Relaxed structures from a DFT study of the etch step (*Ge)GeCl3 + HCl(g) → *GeH + GeCl4(g) (HCl breaking the last Ge-Ge back bond; once the site has reacted with 2 Cl2) on Si0.5Ge0.5(100)-(2×1), with one Cl on each dimer atom

They can include metastable forms, forms that only their symmetry keeps from distorting, and reference structures, such as a clean host or a free molecule. Many lattices were held, and may come from another functional. Learned potentials proposed many of the starting structures, and made any amorphous part.

A slab (13 Cl, 28 Ge, 17 H and 28 Si atoms), relaxed in r2SCAN+rVV10 with the first 32 atoms held:
86
Lattice="11.0667 0 0 0 11.0667 0 0 0 30" pbc="T T F"
H 3.596 0.844 6.008
H 9.13 0.837 6.005
H 4.705 1.918 6.013
H 10.255 1.961 6.027
H 0.814 3.578 6.035
H 6.37 3.603 6.013
H 1.926 4.693 6.019
H 7.489 4.716 6.039
H 9.122 6.337 6.039
H 3.593 6.367 6
H 4.722 7.495 6.027
H 10.248 7.492 6.04
H 0.82 9.111 6.042
H 6.348 9.117 6.04
H 1.931 10.231 6.012
H 7.464 10.232 6.009
Ge 2.767 0 6.954
Ge 8.3 0 6.954
Si 0 2.767 6.954
Ge 5.533 2.767 6.954
Ge 2.767 5.533 6.954
Si 8.3 5.533 6.954
Si 0 8.3 6.954
Si 5.533 8.3 6.954
Si 1.383 1.383 8.337
Ge 6.917 1.383 8.337
Si 4.15 4.15 8.337
Ge 9.683 4.15 8.337
Si 1.383 6.917 8.337
Si 6.917 6.917 8.337
Ge 4.15 9.683 8.337
Ge 9.683 9.683 8.337
Si 5.536 0.012 9.715
Si 2.802 2.777 9.671
Si 0.054 5.516 9.68
Ge 5.533 5.509 9.744
Ge 2.746 8.28 9.73
Si 8.251 8.304 9.69
Ge 11.027 0.059 9.764
Ge 8.314 2.747 9.788
Si 1.457 4.151 11.019
Ge 9.632 6.858 10.99
Si 1.368 9.701 11.026
Ge 4.192 1.399 11.115
Si 6.894 4.093 11.126
Ge 6.889 9.717 11.137
Ge 4.152 6.922 11.209
Si 9.665 1.417 11.252
Ge 11.038 8.298 12.332
Si 2.713 11.054 12.349
Si 0.137 2.808 12.385
Si 8.201 5.514 12.382
Ge 2.749 5.467 12.607
Si 5.496 8.381 12.566
Ge 8.258 0.009 12.709
Ge 5.675 2.712 12.674
Si 1.392 1.337 13.749
Ge 9.871 4.331 13.658
Si 6.918 6.945 13.749
Si 9.749 9.614 13.836
Si 3.972 9.726 13.807
Ge 1.278 6.96 13.906
Ge 4.21 4.093 14.04
Ge 6.787 1.165 14.424
Cl 9.245 2.559 14.839
Ge 8.787 7.777 15.026
Si 0.386 10.681 14.995
Ge 2.089 8.919 15.093
Si 4.707 0.313 15.249
Ge 3.122 2.202 15.178
Si 5.672 5.609 15.185
Si 10.534 6.07 15.15
Cl 7.229 4.731 16.179
Cl 4.591 6.716 16.504
Cl 10.865 0.107 16.886
Cl 8.181 8.273 17.046
Cl 4.883 10.434 17.044
Cl 2.217 2.753 17.059
Cl 10.91 5.529 17.066
Cl 2.095 8.526 17.229
Ge 7.377 1.575 17.272
Cl 5.501 2.53 17.892
Cl 8.918 2.88 18.088
H 7.402 6.594 18.708
Cl 7.65 11.027 18.696
Cl 6.833 5.938 19.652

A slab (13 Cl, 28 Ge, 17 H and 28 Si atoms), relaxed in r2SCAN+rVV10 with the first 32 atoms held:
86
Lattice="11.0667 0 0 0 11.0667 0 0 0 30" pbc="T T F"
H 3.596 0.844 6.008
H 9.13 0.837 6.005
H 4.705 1.918 6.013
H 10.255 1.961 6.027
H 0.814 3.578 6.035
H 6.37 3.603 6.013
H 1.926 4.693 6.019
H 7.489 4.716 6.039
H 9.122 6.337 6.039
H 3.593 6.367 6
H 4.722 7.495 6.027
H 10.248 7.492 6.04
H 0.82 9.111 6.042
H 6.348 9.117 6.04
H 1.931 10.231 6.012
H 7.464 10.232 6.009
Ge 2.767 0 6.954
Ge 8.3 0 6.954
Si 0 2.767 6.954
Ge 5.533 2.767 6.954
Ge 2.767 5.533 6.954
Si 8.3 5.533 6.954
Si 0 8.3 6.954
Si 5.533 8.3 6.954
Si 1.383 1.383 8.337
Ge 6.917 1.383 8.337
Si 4.15 4.15 8.337
Ge 9.683 4.15 8.337
Si 1.383 6.917 8.337
Si 6.917 6.917 8.337
Ge 4.15 9.683 8.337
Ge 9.683 9.683 8.337
Si 2.745 2.805 9.661
Si 0.049 5.519 9.704
Ge 5.525 5.538 9.739
Ge 2.751 8.277 9.747
Si 8.266 8.277 9.681
Si 5.543 11.061 9.7
Ge 0.001 0.036 9.763
Ge 8.327 2.746 9.782
Ge 4.127 1.389 11.008
Ge 9.654 6.876 11.035
Si 6.924 4.148 11.078
Si 1.415 4.158 11.095
Ge 6.878 9.642 11.106
Si 1.396 9.695 11.076
Si 9.704 1.399 11.214
Ge 4.156 6.934 11.25
Ge 5.568 2.763 12.441
Si 8.191 5.546 12.425
Ge 11.066 8.3 12.406
Si 2.772 11.058 12.37
Si 0.089 2.779 12.477
Si 5.49 8.398 12.639
Ge 8.331 10.981 12.562
Ge 2.761 5.471 12.657
Si 1.439 1.33 13.767
Ge 9.751 4.274 13.754
Ge 6.758 1.211 13.914
Si 6.918 6.952 13.85
Si 9.757 9.621 13.911
Si 4.165 9.947 13.902
Ge 4.263 4.051 14.023
Ge 1.321 6.975 13.992
Cl 8.625 2.575 14.907
Si 0.445 10.691 15.009
Ge 8.797 7.792 15.132
Ge 2.227 9.005 15.106
Ge 3.189 2.177 15.2
Si 10.528 6.047 15.229
Si 5.673 5.566 15.268
Si 5.082 0.582 15.564
Cl 4.311 6.613 16.369
Cl 7.074 4.896 16.594
Cl 5.44 9.978 16.749
Cl 0.056 0.254 16.915
Cl 2.346 2.981 17.026
Cl 10.876 5.517 17.15
Cl 5.724 1.958 17.189
Cl 8.377 8.281 17.195
Cl 2.242 8.736 17.264
Ge 8.085 0.755 17.747
Cl 8.977 2.624 18.541
Cl 7.43 10.923 19.678
Cl 10.693 9.418 20.007
H 9.501 9.914 20.065

A slab (13 Cl, 28 Ge, 17 H and 28 Si atoms), relaxed in r2SCAN+rVV10 with the first 32 atoms held:
86
Lattice="11.0667 0 0 0 11.0667 0 0 0 30" pbc="T T F"
H 3.596 0.844 6.008
H 9.13 0.837 6.005
H 4.705 1.918 6.013
H 10.255 1.961 6.027
H 0.814 3.578 6.035
H 6.37 3.603 6.013
H 1.926 4.693 6.019
H 7.489 4.716 6.039
H 9.122 6.337 6.039
H 3.593 6.367 6
H 4.722 7.495 6.027
H 10.248 7.492 6.04
H 0.82 9.111 6.042
H 6.348 9.117 6.04
H 1.931 10.231 6.012
H 7.464 10.232 6.009
Ge 2.767 0 6.954
Ge 8.3 0 6.954
Si 0 2.767 6.954
Ge 5.533 2.767 6.954
Ge 2.767 5.533 6.954
Si 8.3 5.533 6.954
Si 0 8.3 6.954
Si 5.533 8.3 6.954
Si 1.383 1.383 8.337
Ge 6.917 1.383 8.337
Si 4.15 4.15 8.337
Ge 9.683 4.15 8.337
Si 1.383 6.917 8.337
Si 6.917 6.917 8.337
Ge 4.15 9.683 8.337
Ge 9.683 9.683 8.337
Si 2.743 2.802 9.666
Si 0.045 5.519 9.694
Ge 5.52 5.549 9.73
Ge 2.749 8.284 9.746
Si 8.263 8.277 9.68
Si 5.537 11.062 9.709
Ge 0.011 0.035 9.768
Ge 8.331 2.741 9.78
Ge 4.132 1.398 11.032
Ge 9.663 6.88 11.024
Si 1.391 4.152 11.086
Si 6.933 4.167 11.053
Ge 6.869 9.635 11.11
Si 1.406 9.698 11.094
Si 9.711 1.396 11.216
Ge 4.143 6.934 11.244
Ge 5.548 2.84 12.425
Si 8.231 5.526 12.404
Ge 11.055 8.308 12.408
Si 2.781 11.059 12.408
Si 0.092 2.772 12.495
Ge 8.32 10.987 12.542
Ge 2.701 5.502 12.626
Si 5.518 8.341 12.651
Si 1.442 1.33 13.807
Ge 6.787 1.296 13.836
Ge 9.767 4.275 13.772
Si 6.956 6.883 13.844
Si 9.739 9.623 13.896
Si 4.095 9.801 13.924
Ge 4.2 4.132 13.987
Ge 1.271 6.971 14.012
Cl 8.578 2.495 14.897
Si 0.381 10.715 15.048
Ge 8.78 7.792 15.135
Si 4.993 0.486 15.236
Ge 3.239 2.215 15.162
Ge 2.142 8.997 15.173
Si 5.631 5.565 15.255
Si 10.503 6.033 15.256
Cl 4.461 6.855 16.304
Cl 6.751 4.519 16.578
Cl 10.856 0.251 16.902
Cl 2.603 2.749 17.138
Cl 10.932 5.456 17.146
Cl 8.134 8.309 17.123
Cl 5.534 11.064 17.124
Cl 2.332 8.848 17.322
Cl 8.589 2.423 18.562
H 7.412 2.718 19.053
Cl 2.964 5.51 19.297
Cl 5.329 2.984 19.549
Cl 6.322 6.317 19.579
Ge 4.781 4.994 20.517

A slab (13 Cl, 28 Ge, 17 H and 28 Si atoms), relaxed in r2SCAN+rVV10 with the first 32 atoms held:
86
Lattice="11.0667 0 0 0 11.0667 0 0 0 30" pbc="T T F"
H 3.596 0.844 6.008
H 9.13 0.837 6.005
H 4.705 1.918 6.013
H 10.255 1.961 6.027
H 0.814 3.578 6.035
H 6.37 3.603 6.013
H 1.926 4.693 6.019
H 7.489 4.716 6.039
H 9.122 6.337 6.039
H 3.593 6.367 6
H 4.722 7.495 6.027
H 10.248 7.492 6.04
H 0.82 9.111 6.042
H 6.348 9.117 6.04
H 1.931 10.231 6.012
H 7.464 10.232 6.009
Ge 2.767 0 6.954
Ge 8.3 0 6.954
Si 0 2.767 6.954
Ge 5.533 2.767 6.954
Ge 2.767 5.533 6.954
Si 8.3 5.533 6.954
Si 0 8.3 6.954
Si 5.533 8.3 6.954
Si 1.383 1.383 8.337
Ge 6.917 1.383 8.337
Si 4.15 4.15 8.337
Ge 9.683 4.15 8.337
Si 1.383 6.917 8.337
Si 6.917 6.917 8.337
Ge 4.15 9.683 8.337
Ge 9.683 9.683 8.337
Si 2.744 2.799 9.647
Si 0.041 5.521 9.699
Ge 5.533 5.543 9.728
Ge 2.748 8.286 9.742
Si 8.268 8.264 9.71
Si 5.542 11.053 9.709
Ge 11.064 0.05 9.763
Ge 8.327 2.749 9.781
Ge 4.102 1.379 10.999
Si 1.414 4.158 11.059
Si 6.918 4.15 11.071
Ge 9.641 6.826 11.078
Si 1.387 9.702 11.071
Ge 6.906 9.668 11.136
Si 9.717 1.423 11.22
Ge 4.162 6.94 11.222
Ge 5.512 2.789 12.379
Ge 11.04 8.325 12.393
Si 2.757 11.051 12.396
Si 0.125 2.799 12.471
Si 8.224 5.429 12.5
Ge 8.305 0.01 12.59
Ge 2.719 5.516 12.603
Si 5.535 8.34 12.631
Si 1.429 1.336 13.805
Ge 6.766 1.38 13.879
Ge 4.197 4.109 13.941
Ge 9.909 4.269 13.882
Si 6.955 6.883 13.854
Si 9.736 9.665 13.882
Si 4.088 9.777 13.885
Ge 1.338 7.039 13.965
H 7.524 2.325 14.791
Si 0.411 10.691 15.047
Si 4.991 0.454 15.136
Ge 3.25 2.193 15.13
Ge 8.796 7.825 15.107
Ge 2.191 9.003 15.136
Si 5.654 5.503 15.222
Si 10.598 6.153 15.2
Cl 9.711 2.788 15.522
Cl 6.908 4.409 16.417
Cl 4.493 6.652 16.444
Cl 10.96 0.071 16.977
Cl 11.002 5.646 17.131
Cl 8.182 8.315 17.129
Cl 5.517 11.043 17.054
Cl 2.664 2.713 17.152
Cl 2.425 8.813 17.291
Cl 8.428 1.738 18.72
Cl 5.362 3.028 19.637
Cl 8.201 4.992 19.856
Ge 7.432 3.032 20.072
Cl 7.755 2.35 22.046

A slab (13 Cl, 28 Ge, 17 H and 28 Si atoms), relaxed in r2SCAN+rVV10 with the first 32 atoms held:
86
Lattice="11.0667 0 0 0 11.0667 0 0 0 30" pbc="T T F"
H 3.596 0.844 6.008
H 9.13 0.837 6.005
H 4.705 1.918 6.013
H 10.255 1.961 6.027
H 0.814 3.578 6.035
H 6.37 3.603 6.013
H 1.926 4.693 6.019
H 7.489 4.716 6.039
H 9.122 6.337 6.039
H 3.593 6.367 6
H 4.722 7.495 6.027
H 10.248 7.492 6.04
H 0.82 9.111 6.042
H 6.348 9.117 6.04
H 1.931 10.231 6.012
H 7.464 10.232 6.009
Ge 2.767 0 6.954
Ge 8.3 0 6.954
Si 0 2.767 6.954
Ge 5.533 2.767 6.954
Ge 2.767 5.533 6.954
Si 8.3 5.533 6.954
Si 0 8.3 6.954
Si 5.533 8.3 6.954
Si 1.383 1.383 8.337
Ge 6.917 1.383 8.337
Si 4.15 4.15 8.337
Ge 9.683 4.15 8.337
Si 1.383 6.917 8.337
Si 6.917 6.917 8.337
Ge 4.15 9.683 8.337
Ge 9.683 9.683 8.337
Si 5.552 0.001 9.715
Si 2.794 2.776 9.655
Si 0.045 5.527 9.688
Ge 5.533 5.518 9.731
Ge 2.738 8.285 9.737
Si 8.255 8.298 9.705
Ge 11.03 0.054 9.762
Ge 8.317 2.74 9.788
Si 1.456 4.152 11.003
Ge 9.626 6.852 11.034
Si 1.346 9.692 11.045
Ge 4.167 1.378 11.075
Si 6.893 4.106 11.1
Si 9.673 1.405 11.248
Ge 4.172 6.938 11.2
Ge 6.925 9.737 11.165
Si 2.728 11.028 12.345
Si 0.153 2.785 12.36
Si 8.192 5.474 12.421
Ge 10.986 8.337 12.39
Ge 5.595 2.755 12.579
Ge 2.742 5.493 12.569
Si 5.532 8.38 12.571
Ge 8.285 0.042 12.769
Si 1.409 1.317 13.729
Ge 9.908 4.286 13.669
Si 6.948 6.951 13.779
Si 4.012 9.719 13.808
Ge 1.295 6.974 13.871
Ge 4.182 4.117 14.002
Si 9.737 9.642 13.986
Ge 6.725 1.315 14.295
Si 0.479 10.666 15.044
Ge 3.133 2.212 15.136
Cl 9.713 2.55 15.08
Si 10.591 6.046 15.115
Ge 8.819 7.727 15.121
Ge 2.147 8.876 15.083
Si 4.719 0.335 15.226
Si 5.683 5.585 15.164
Cl 7.318 4.685 16.06
Cl 4.664 6.598 16.593
Ge 7.449 1.84 16.704
Cl 0.176 0.131 16.986
Cl 2.329 2.829 17.043
Cl 10.96 5.39 16.996
Cl 7.887 10.807 17.03
Cl 4.635 10.478 17.052
Cl 8.287 7.779 17.218
Cl 2.084 8.341 17.191
Cl 5.583 2.405 17.722
Cl 8.817 2.707 18.149
H 6.611 4.295 19.188
Cl 6.682 5.457 19.731

A slab (13 Cl, 28 Ge, 17 H and 28 Si atoms), relaxed in r2SCAN+rVV10 with the first 32 atoms held:
86
Lattice="11.0667 0 0 0 11.0667 0 0 0 30" pbc="T T F"
H 3.596 0.844 6.008
H 9.13 0.837 6.005
H 4.705 1.918 6.013
H 10.255 1.961 6.027
H 0.814 3.578 6.035
H 6.37 3.603 6.013
H 1.926 4.693 6.019
H 7.489 4.716 6.039
H 9.122 6.337 6.039
H 3.593 6.367 6
H 4.722 7.495 6.027
H 10.248 7.492 6.04
H 0.82 9.111 6.042
H 6.348 9.117 6.04
H 1.931 10.231 6.012
H 7.464 10.232 6.009
Ge 2.767 0 6.954
Ge 8.3 0 6.954
Si 0 2.767 6.954
Ge 5.533 2.767 6.954
Ge 2.767 5.533 6.954
Si 8.3 5.533 6.954
Si 0 8.3 6.954
Si 5.533 8.3 6.954
Si 1.383 1.383 8.337
Ge 6.917 1.383 8.337
Si 4.15 4.15 8.337
Ge 9.683 4.15 8.337
Si 1.383 6.917 8.337
Si 6.917 6.917 8.337
Ge 4.15 9.683 8.337
Ge 9.683 9.683 8.337
Si 5.535 0.002 9.707
Si 2.757 2.798 9.671
Si 0.051 5.515 9.694
Ge 5.527 5.532 9.737
Ge 2.749 8.281 9.741
Si 8.263 8.282 9.681
Ge 11.061 0.044 9.763
Ge 8.327 2.744 9.783
Ge 9.654 6.87 11.014
Ge 4.143 1.396 11.053
Si 1.411 4.149 11.082
Si 6.922 4.141 11.082
Si 1.39 9.7 11.066
Ge 6.876 9.66 11.107
Si 9.705 1.407 11.225
Ge 4.145 6.924 11.233
Si 8.22 5.526 12.403
Ge 11.055 8.303 12.377
Si 2.745 11.061 12.385
Si 0.102 2.785 12.484
Ge 5.59 2.778 12.501
Ge 2.731 5.481 12.637
Si 5.508 8.358 12.61
Ge 8.317 11.005 12.575
Si 1.434 1.335 13.808
Ge 9.77 4.275 13.76
Si 6.942 6.922 13.808
Si 9.749 9.615 13.871
Si 4.04 9.772 13.865
Ge 6.791 1.229 13.998
Ge 4.231 4.107 14.022
Ge 1.269 6.96 13.972
Cl 8.683 2.546 14.91
Si 0.381 10.701 15.036
Ge 8.773 7.801 15.107
Ge 2.115 8.963 15.145
Ge 3.22 2.206 15.196
Si 5.662 5.597 15.239
Si 10.502 6.053 15.222
Si 4.898 0.393 15.254
Cl 4.444 6.786 16.357
Cl 6.984 4.713 16.498
Cl 10.874 0.195 16.905
Cl 10.967 5.569 17.128
Cl 8.164 8.348 17.092
Cl 5.2 10.614 17.068
Cl 2.513 2.732 17.156
Cl 2.226 8.732 17.296
Ge 7.575 1.509 17.894
Cl 9.171 2.964 18.441
Cl 5.798 2.491 18.864
Cl 7.983 10.95 19.321
H 6.376 4.687 19.574
Cl 6.466 5.958 19.785

A slab (13 Cl, 28 Ge, 17 H and 28 Si atoms), relaxed in r2SCAN+rVV10 with the first 32 atoms held:
86
Lattice="11.0667 0 0 0 11.0667 0 0 0 30" pbc="T T F"
H 3.596 0.844 6.008
H 9.13 0.837 6.005
H 4.705 1.918 6.013
H 10.255 1.961 6.027
H 0.814 3.578 6.035
H 6.37 3.603 6.013
H 1.926 4.693 6.019
H 7.489 4.716 6.039
H 9.122 6.337 6.039
H 3.593 6.367 6
H 4.722 7.495 6.027
H 10.248 7.492 6.04
H 0.82 9.111 6.042
H 6.348 9.117 6.04
H 1.931 10.231 6.012
H 7.464 10.232 6.009
Ge 2.767 0 6.954
Ge 8.3 0 6.954
Si 0 2.767 6.954
Ge 5.533 2.767 6.954
Ge 2.767 5.533 6.954
Si 8.3 5.533 6.954
Si 0 8.3 6.954
Si 5.533 8.3 6.954
Si 1.383 1.383 8.337
Ge 6.917 1.383 8.337
Si 4.15 4.15 8.337
Ge 9.683 4.15 8.337
Si 1.383 6.917 8.337
Si 6.917 6.917 8.337
Ge 4.15 9.683 8.337
Ge 9.683 9.683 8.337
Si 2.749 2.799 9.653
Si 0.041 5.522 9.693
Ge 5.526 5.543 9.729
Ge 2.747 8.287 9.742
Si 8.264 8.273 9.701
Si 5.542 11.055 9.714
Ge -0.001 0.045 9.766
Ge 8.328 2.744 9.782
Ge 4.121 1.388 11.019
Si 6.911 4.144 11.064
Si 1.409 4.157 11.055
Ge 9.644 6.845 11.055
Si 1.392 9.701 11.079
Ge 6.897 9.665 11.142
Si 9.714 1.412 11.223
Ge 4.157 6.942 11.228
Ge 5.548 2.787 12.433
Si 8.218 5.457 12.448
Ge 11.04 8.319 12.396
Si 2.769 11.052 12.399
Si 0.122 2.793 12.465
Ge 8.3 0.007 12.603
Ge 2.705 5.515 12.598
Si 5.531 8.335 12.644
Si 1.437 1.337 13.8
Ge 9.841 4.257 13.815
Ge 4.183 4.12 13.943
Si 6.954 6.863 13.85
Si 9.734 9.655 13.882
Si 4.09 9.782 13.9
Ge 6.833 1.408 13.961
Ge 1.31 7.013 13.98
Si 0.406 10.699 15.035
Ge 3.252 2.203 15.138
Ge 8.795 7.803 15.095
Si 4.997 0.471 15.15
Si 5.627 5.51 15.234
Si 10.56 6.087 15.202
Ge 2.169 8.993 15.151
Cl 9.282 2.682 15.278
Cl 4.487 6.744 16.395
Cl 6.748 4.36 16.496
Cl 10.939 0.169 16.941
Cl 10.935 5.51 17.116
Cl 8.106 8.306 17.095
Cl 5.417 10.957 17.086
Cl 2.683 2.703 17.166
Cl 2.328 8.786 17.31
H 7.138 1.193 18.177
Cl 8.149 1.824 18.663
Ge 9.493 9.92 19.844
Cl 10.594 8.063 19.975
Cl 7.434 9.521 20.381
Cl 10.342 0.202 21.295

A slab (13 Cl, 28 Ge, 17 H and 28 Si atoms), relaxed in r2SCAN+rVV10 with the first 32 atoms held:
86
Lattice="11.0667 0 0 0 11.0667 0 0 0 30" pbc="T T F"
H 3.596 0.844 6.008
H 9.13 0.837 6.005
H 4.705 1.918 6.013
H 10.255 1.961 6.027
H 0.814 3.578 6.035
H 6.37 3.603 6.013
H 1.926 4.693 6.019
H 7.489 4.716 6.039
H 9.122 6.337 6.039
H 3.593 6.367 6
H 4.722 7.495 6.027
H 10.248 7.492 6.04
H 0.82 9.111 6.042
H 6.348 9.117 6.04
H 1.931 10.231 6.012
H 7.464 10.232 6.009
Ge 2.767 0 6.954
Ge 8.3 0 6.954
Si 0 2.767 6.954
Ge 5.533 2.767 6.954
Ge 2.767 5.533 6.954
Si 8.3 5.533 6.954
Si 0 8.3 6.954
Si 5.533 8.3 6.954
Si 1.383 1.383 8.337
Ge 6.917 1.383 8.337
Si 4.15 4.15 8.337
Ge 9.683 4.15 8.337
Si 1.383 6.917 8.337
Si 6.917 6.917 8.337
Ge 4.15 9.683 8.337
Ge 9.683 9.683 8.337
Si 2.742 2.8 9.648
Si 0.04 5.522 9.699
Ge 5.532 5.543 9.728
Ge 2.748 8.287 9.741
Si 8.267 8.265 9.711
Si 5.541 11.053 9.71
Ge 11.063 0.051 9.762
Ge 8.327 2.749 9.781
Ge 4.102 1.38 11
Si 1.412 4.158 11.061
Si 6.918 4.152 11.071
Ge 9.641 6.828 11.079
Si 1.387 9.704 11.069
Ge 6.904 9.667 11.138
Si 9.716 1.423 11.22
Ge 4.162 6.94 11.222
Ge 5.511 2.791 12.378
Ge 11.04 8.328 12.39
Si 2.755 11.052 12.395
Si 0.121 2.799 12.474
Si 8.224 5.43 12.501
Ge 8.303 0.012 12.589
Ge 2.717 5.516 12.602
Si 5.535 8.335 12.634
Si 1.428 1.336 13.805
Ge 6.765 1.383 13.879
Ge 4.193 4.108 13.941
Ge 9.907 4.273 13.885
Si 6.955 6.877 13.861
Si 9.734 9.666 13.878
Si 4.085 9.776 13.882
Ge 1.339 7.044 13.962
H 7.521 2.33 14.791
Si 0.406 10.694 15.046
Si 4.99 0.451 15.13
Ge 3.25 2.192 15.131
Ge 8.796 7.827 15.105
Ge 2.187 9.008 15.138
Si 5.644 5.503 15.23
Si 10.6 6.159 15.198
Cl 9.696 2.806 15.538
Cl 4.475 6.679 16.421
Cl 6.852 4.408 16.471
Cl 10.952 0.083 16.97
Cl 5.515 11.023 17.044
Cl 11.019 5.659 17.128
Cl 8.189 8.33 17.125
Cl 2.686 2.707 17.159
Cl 2.414 8.824 17.296
Cl 8.262 1.92 18.704
Cl 7.115 10.067 20.163
Ge 8.433 0.641 20.384
Cl 10.422 11.003 20.528
Cl 7.929 1.723 22.129

A slab (13 Cl, 28 Ge, 17 H and 28 Si atoms), relaxed in r2SCAN+rVV10 with the first 32 atoms held:
86
Lattice="11.0667 0 0 0 11.0667 0 0 0 30" pbc="T T F"
H 3.596 0.844 6.008
H 9.13 0.837 6.005
H 4.705 1.918 6.013
H 10.255 1.961 6.027
H 0.814 3.578 6.035
H 6.37 3.603 6.013
H 1.926 4.693 6.019
H 7.489 4.716 6.039
H 9.122 6.337 6.039
H 3.593 6.367 6
H 4.722 7.495 6.027
H 10.248 7.492 6.04
H 0.82 9.111 6.042
H 6.348 9.117 6.04
H 1.931 10.231 6.012
H 7.464 10.232 6.009
Ge 2.767 0 6.954
Ge 8.3 0 6.954
Si 0 2.767 6.954
Ge 5.533 2.767 6.954
Ge 2.767 5.533 6.954
Si 8.3 5.533 6.954
Si 0 8.3 6.954
Si 5.533 8.3 6.954
Si 1.383 1.383 8.337
Ge 6.917 1.383 8.337
Si 4.15 4.15 8.337
Ge 9.683 4.15 8.337
Si 1.383 6.917 8.337
Si 6.917 6.917 8.337
Ge 4.15 9.683 8.337
Ge 9.683 9.683 8.337
Si 5.551 0.003 9.714
Si 2.791 2.779 9.654
Si 0.045 5.527 9.688
Ge 5.533 5.517 9.732
Ge 2.739 8.283 9.737
Si 8.254 8.299 9.707
Ge 11.033 0.053 9.761
Ge 8.318 2.74 9.788
Si 1.454 4.154 11.007
Ge 9.627 6.853 11.035
Si 1.349 9.692 11.045
Ge 4.165 1.383 11.071
Si 6.896 4.106 11.101
Si 9.676 1.407 11.247
Ge 4.172 6.936 11.202
Ge 6.924 9.741 11.166
Si 2.73 11.03 12.343
Si 0.152 2.787 12.365
Si 8.192 5.474 12.423
Ge 10.988 8.34 12.388
Ge 5.591 2.759 12.575
Ge 2.743 5.492 12.575
Si 5.529 8.383 12.57
Ge 8.288 0.047 12.767
Si 1.412 1.319 13.729
Ge 9.906 4.286 13.679
Si 6.944 6.955 13.778
Si 4.013 9.724 13.81
Ge 1.295 6.977 13.871
Ge 4.183 4.115 14.009
Si 9.738 9.647 13.983
Ge 6.727 1.323 14.284
Si 0.48 10.67 15.044
Ge 3.135 2.208 15.142
Cl 9.722 2.559 15.107
Si 10.589 6.055 15.117
Ge 8.815 7.736 15.117
Ge 2.147 8.88 15.084
Si 4.729 0.334 15.23
Si 5.681 5.59 15.167
Cl 7.327 4.7 16.058
Cl 4.663 6.595 16.601
Ge 7.43 1.871 16.694
Cl 0.187 0.135 16.988
Cl 2.319 2.839 17.04
Cl 10.962 5.41 17.003
Cl 4.675 10.453 17.044
Cl 7.909 10.85 17.041
Cl 8.28 7.805 17.212
Cl 2.089 8.346 17.192
Cl 5.559 2.417 17.682
Cl 8.789 2.746 18.171
H 7.405 4.469 19.229
Cl 6.815 5.486 19.752

A slab (13 Cl, 28 Ge, 17 H and 28 Si atoms), relaxed in r2SCAN+rVV10 with the first 32 atoms held:
86
Lattice="11.0667 0 0 0 11.0667 0 0 0 30" pbc="T T F"
H 3.596 0.844 6.008
H 9.13 0.837 6.005
H 4.705 1.918 6.013
H 10.255 1.961 6.027
H 0.814 3.578 6.035
H 6.37 3.603 6.013
H 1.926 4.693 6.019
H 7.489 4.716 6.039
H 9.122 6.337 6.039
H 3.593 6.367 6
H 4.722 7.495 6.027
H 10.248 7.492 6.04
H 0.82 9.111 6.042
H 6.348 9.117 6.04
H 1.931 10.231 6.012
H 7.464 10.232 6.009
Ge 2.767 0 6.954
Ge 8.3 0 6.954
Si 0 2.767 6.954
Ge 5.533 2.767 6.954
Ge 2.767 5.533 6.954
Si 8.3 5.533 6.954
Si 0 8.3 6.954
Si 5.533 8.3 6.954
Si 1.383 1.383 8.337
Ge 6.917 1.383 8.337
Si 4.15 4.15 8.337
Ge 9.683 4.15 8.337
Si 1.383 6.917 8.337
Si 6.917 6.917 8.337
Ge 4.15 9.683 8.337
Ge 9.683 9.683 8.337
Si 5.55 0.003 9.714
Si 2.792 2.778 9.654
Si 0.047 5.526 9.688
Ge 5.534 5.516 9.732
Ge 2.74 8.283 9.737
Si 8.253 8.299 9.707
Ge 11.032 0.054 9.762
Ge 8.318 2.74 9.788
Si 1.456 4.153 11.006
Ge 9.628 6.852 11.033
Si 1.35 9.693 11.043
Ge 4.167 1.383 11.073
Si 6.894 4.104 11.102
Si 9.675 1.407 11.248
Ge 4.172 6.936 11.201
Ge 6.924 9.742 11.167
Si 2.73 11.03 12.344
Si 0.152 2.787 12.363
Si 8.194 5.473 12.422
Ge 10.988 8.341 12.385
Ge 5.595 2.753 12.579
Ge 2.747 5.489 12.574
Si 5.529 8.383 12.569
Ge 8.283 0.051 12.769
Si 1.411 1.32 13.73
Ge 9.908 4.286 13.678
Si 6.943 6.952 13.773
Si 4.016 9.728 13.811
Ge 1.294 6.975 13.866
Ge 4.184 4.11 14.01
Si 9.734 9.646 13.978
Ge 6.736 1.329 14.301
Si 0.476 10.668 15.039
Ge 3.135 2.205 15.144
Cl 9.727 2.56 15.102
Si 10.59 6.054 15.116
Ge 8.814 7.732 15.11
Ge 2.145 8.881 15.072
Si 4.734 0.336 15.234
Si 5.686 5.585 15.163
Cl 7.32 4.711 16.084
Cl 4.659 6.606 16.586
Ge 7.441 1.872 16.711
Cl 0.179 0.124 16.989
Cl 2.309 2.835 17.038
Cl 10.967 5.432 17.007
Cl 4.664 10.45 17.046
Cl 7.901 10.84 17.026
Cl 8.295 7.814 17.209
Cl 2.096 8.341 17.191
Cl 5.553 2.41 17.67
Cl 8.794 2.742 18.159
H 0.071 8.743 18.741
Cl 10.67 8.538 19.917
